Calculated properties

Zr3BrCl7 (P3m1, No. 156) was studied in r2SCAN+rVV10 shifted to the HSE06 gap, where its ordinary refractive index at 589 nm equals 2.59 and its n (E ∥ c, λ = 589 nm) equals 2.27.
Within r2SCAN with spin–orbit coupling, CsAgCdCl4 (P2_1/m, No. 11) is found to have a SOC-induced valence-band spin splitting of 0.00 meV, a VB spin-splitting coefficient α of 0.00 eV Å, a spin-splitting energy ΔE (CB) of 0.00 meV and a spin-splitting strength α in the conduction band of 0.00 eV Å.
Within r2SCAN+rVV10 shifted to the HSE06 gap, K2CeYSe4 (P2/m, No. 10) is found to have a RI (λ = 589 nm, ⊥ ab plane) of 2.08, a refractive index n along [010] at λ = 589 nm of 2.20 and a n (E ∥ a, λ = 589 nm) of 2.20.
LaAc3N4 (Cmmm, No. 65) was studied in r²SCAN, where its Fermi-level DOS including spin-orbit effects equals 0.07 per eV per atom.
KNa2CuBr4 (Cmcm, No. 63) was studied in r2SCAN+rVV10, where its energy above the ground-state hull equals 22 meV atom⁻¹, its cohesive energy equals 3.12 eV atom⁻¹ and its volumetric mass density equals 3.63 g/cm³.
LiCdPSe4 (I-4, No. 82) was studied in r2SCAN with spin–orbit coupling, where its SOC-induced valence-band spin splitting equals 0.00 meV, its VB spin-splitting coefficient α equals 0.09 eV Å, its spin-splitting energy ΔE (CB) equals 0.00 meV and its spin-splitting strength α in the conduction band equals 0.06 eV Å.
MgCu2-type YbNi2 was studied in r²SCAN, where its Yb-5d N(E_F) per eV per Yb atom equals 0.27, its Yb-4f N(E_F) per eV per Yb atom equals 3.06 and its Ni-3d N(E_F) per eV per Ni atom equals 0.71.
RbKSi2O5 (P2_1/c, No. 14) was studied in r²SCAN, where its unsigned quadrupole coupling constant (QCC) of K equals 3.75 MHz and its frequency of the uppermost K NQR line equals 1.88 MHz.
La2NH3 (C2/m, No. 12) was studied in r²SCAN, where its 1s orbital population per H atom (occupied states) equals 1.2 and its VBM-referenced center of mass of the occupied H 1s partial DOS equals -2.16 eV.
Ca2Ni3IrSi4 (P-4m2, No. 115) was studied in r²SCAN, where its mean Ca Bader volume equals 12.2 Å^3, its mean Ni Bader volume equals 15.1 Å^3, its mean Ir Bader volume equals 23.8 Å^3 and its mean Si Bader volume equals 14.7 Å^3.
Within r2SCAN+rVV10, BaSrBi (F-43m, No. 216) is found to have an avg. Bader charge (Ba) of 1.08 e, an avg. Bader charge (Sr) of 1.26 e and an avg. Bader charge (Bi) of -2.34 e.
BiGe5Te4 (I4/mmm, No. 139) was studied in r2SCAN+rVV10, where its width of the energy range where the principal components of Re ε differ in sign equals 0.00 eV and its interband ε_2 averaged over 800–2500 nm equals 109.
La2Ni3Si5 (Ibam, No. 72) was studied in r²SCAN, where its E_form equals -0.77 eV atom⁻¹.
Ca2BiPdO6 (P2_1/c, No. 14) was studied in r²SCAN, where its second-order elastic constant C11 equals 209 GPa, its second-order elastic constant C12 equals 127 GPa, its second-order elastic constant C13 equals 90.2 GPa, its second-order elastic constant C22 equals 249 GPa, its second-order elastic constant C23 equals 96.0 GPa and its second-order elastic constant C33 equals 231 GPa.
Within r²SCAN, KRuTeO6 (P312) is found to have an energy above the ground-state hull of 0.0 meV atom⁻¹, a cohesive energy of 4.23 eV atom⁻¹, a volumetric mass density of 4.33 g/cm³ and a DFT+SOC formation energy of -1.280 eV atom⁻¹.
Within r2SCAN+rVV10, Ba3GeO (I4/mcm, No. 140) is found to have an electron effective mass of 0.20 m_0.
YCoRu2C (P4/mmm, No. 123) was studied in r²SCAN, where its yttrium electric field gradient (V_zz) equals -2.23 ×10²¹ V/m², its electric field gradient asymmetry η at the yttrium nucleus equals 0.00, its cobalt electric field gradient (V_zz) equals -1.25 ×10²¹ V/m², its electric field gradient asymmetry η at the cobalt nucleus equals 0.00, its unsigned quadrupole coupling constant (QCC) of Co equals 12.7 MHz and its frequency of the uppermost Co NQR line equals 2.73 MHz.
Within r²SCAN, Cr5Se8 (C2/m) is found to have an ω_p of 1.15 eV, an rms band velocity at the Fermi level of 2.51 ×10⁵ m/s, an interconnect figure of merit ρλ of 98.4 ×10⁻¹⁶ Ω m², a smallest principal plasma frequency of 0.73 eV, a plasma frequency along the direction where it is highest of 1.63 eV and a product of resistivity and electron mean free path along the most favourable axis of 48.5 ×10⁻¹⁶ Ω m².
Within r²SCAN, Zn2In2Bi (P4/mbm, No. 127) is found to have a smallest zinc–zinc separation d_min of 2.51 Å, a minimum zinc–bismuth bond distance d_min of 2.99 Å and a minimum zinc–indium bond distance d_min of 2.99 Å.
Within r²SCAN, Zr6Co2Zn (Immm, No. 71) is found to have a ρλ figure of merit along the worst transport axis of 33.7 ×10⁻¹⁶ Ω m² and a spin polarization of the current of -2 %.
Within r2SCAN+rVV10, Cs4TlCa3Br12 (Im-3m) is found to have an avg. Bader charge (Cs) of 0.88 e, an avg. Bader charge (Tl) of 0.93 e, an avg. Bader charge (Ca) of 1.55 e and an avg. Bader charge (Br) of -0.76 e.
Within r²SCAN, BaCa (P4/nmm, No. 129) is found to have a mean Ba Bader volume of 54.9 Å^3 and a mean Ca Bader volume of 54.8 Å^3.
Within r2SCAN+rVV10, KPbTbCl6 (P-31c, No. 163) is found to have a valence-band separation E_v1 − E_v2 of 0.00 eV.
Rb3Cu2MgBr9 (P-3m1, No. 164) was studied in HSE, where its theoretical E_g (direct) equals 0.17 eV.
Rb3Mn2I2Br5 (I4/mmm, No. 139) was studied in r2SCAN+U+rVV10 shifted to the HSE06 gap, where its direct absorption onset at α = 1 μm⁻¹ equals 4.42 eV, its theoretical E_onset − E_g equals 0.31 eV, its direct absorption onset at α = 10 μm⁻¹ equals 4.79 eV, its direct absorption coefficient at 589 nm equals 0.00 per μm and its maximum theoretical PV efficiency for a 0.5-micrometer-thick absorber (direct absorption only) equals 0.0 %.
SrCaAuSi3 (Fmmm, No. 69) was studied in r²SCAN, where its unsigned quadrupole coupling constant (QCC) of Ca equals 0.410 MHz and its frequency of the uppermost Ca NQR line equals 0.085 MHz.
Within r²SCAN, Y6GeSe5 (C2/m, No. 12) is found to have a compression modulus of 79 GPa.
VMn3Ga2C2 (P3m1, No. 156) was studied in r²SCAN, where its mean V Bader volume equals 9.3 Å^3, its mean Mn Bader volume equals 9.9 Å^3, its mean Ga Bader volume equals 16.8 Å^3 and its mean C Bader volume equals 9.8 Å^3.
LaRh2SnGe (P4/nmm, No. 129) was studied in r²SCAN, where its ω_p equals 4.16 eV, its rms band velocity at the Fermi level equals 4.78 ×10⁵ m/s, its interconnect figure of merit ρλ equals 14.4 ×10⁻¹⁶ Ω m², its smallest principal plasma frequency equals 3.08 eV, its plasma frequency along the direction where it is highest equals 4.60 eV and its product of resistivity and electron mean free path along the most favourable axis equals 11.7 ×10⁻¹⁶ Ω m².
Within r²SCAN, LaY3Rh4 (R-3m, No. 166) is found to have a CIELAB lightness of 71, an a* (CIELAB colour) of 7, a CIE 1976 b* coordinate of 4 and a chroma (C*_ab) of 8.
Within r²SCAN, Sr2AgO2F (R-3m, No. 166) is found to have a second-order elastic constant C11 of 90.6 GPa, a second-order elastic constant C12 of 59.3 GPa, a second-order elastic constant C13 of 44.6 GPa, a second-order elastic constant C33 of 71.6 GPa, a second-order elastic constant C44 of 14.0 GPa and a second-order elastic constant C14 of -0.9 GPa.
Within r²SCAN, the 151Eu Mössbauer spectrum of EuAgAs (P63/mmc) is found to have a Eu Mössbauer shift δ (w.r.t. EuF3) of -11.3 mm/s, a quadrupole coupling eQV_zz at the Eu site of 0.58 mm/s, a europium electric field gradient (V_zz) of 0.46 ×10²¹ V/m² and an electric field gradient asymmetry η at the europium nucleus of 0.00.